r2SCAN gives LaIrSb (space group P-62m) a resistivity × MFP, worst axis of 41.7 ×10⁻¹⁶ Ω m².
r2SCAN predicts that Ti3Se3S (space group P63/m) has a resistivity × MFP, worst axis of 63.6 ×10⁻¹⁶ Ω m².
r2SCAN gives WCoRh2 (space group Amm2) a resistivity × MFP, worst axis of 25.8 ×10⁻¹⁶ Ω m².
r2SCAN gives GaAu₄Ge (space group P4/mmm) a resistivity × MFP, worst axis of 9.67 ×10⁻¹⁶ Ω m².
r2SCAN gives Ca3Zn6Ga5 (space group Pmmn) a resistivity × MFP, worst axis of 27.3 ×10⁻¹⁶ Ω m².
r2SCAN predicts that Ba3Au4Ge2 (space group C2/m) has a resistivity × MFP, worst axis of 171 ×10⁻¹⁶ Ω m².
r2SCAN gives Ru₂FeTa₃ (space group Cmmm) a resistivity × MFP, worst axis of 24.9 ×10⁻¹⁶ Ω m².
r2SCAN predicts that Zn₅Ba (space group Pnma) has a resistivity × MFP, worst axis of 25.8 ×10⁻¹⁶ Ω m².
r2SCAN predicts that AlTiZrSc (space group P4/nmm) has a resistivity × MFP, worst axis of 28.2 ×10⁻¹⁶ Ω m².
r2SCAN predicts that AlZn₆PdBa₂ (space group R3̄m) has a resistivity × MFP, worst axis of 25.1 ×10⁻¹⁶ Ω m².
r2SCAN predicts that Al₃Zn₄MgBa₂ (space group P4̄m2) has a resistivity × MFP, worst axis of 20.7 ×10⁻¹⁶ Ω m² and a transport spin polarization P_t of 8 %.
r2SCAN gives AuPt₆Mo (space group P4/mmm) a resistivity × MFP, worst axis of 30.9 ×10⁻¹⁶ Ω m².
r2SCAN gives Ni₆Hf₃P₅ (space group Pmmn) a resistivity × MFP, worst axis of 30.9 ×10⁻¹⁶ Ω m².
r2SCAN+rVV10 predicts that RhKP (space group P4/nmm) has a resistivity × MFP, worst axis of 297 ×10⁻¹⁶ Ω m².
r2SCAN predicts that Ni₈FeSi₂ (space group Immm) has a resistivity × MFP, worst axis of 23.0 ×10⁻¹⁶ Ω m².
r2SCAN predicts that Cu₅Pt₂Ge (space group Pbam) has a resistivity × MFP, worst axis of 14.8 ×10⁻¹⁶ Ω m².